First-principles data

1. Ga4Al2P3As3 [P3m1], +1% uniaxial strain parallel to [11-20]: r2SCAN volume 21.7 Å³/atom